First-principles data

r2SCAN gives Sn2Ni2La3 (Immm) a reflectance at a wavelength of 450 nm of 43 %, a reflectance at a wavelength of 550 nm of 47 %, a reflectance at a wavelength of 633 nm of 46 % and a reflectance at a wavelength of 650 nm of 47 %.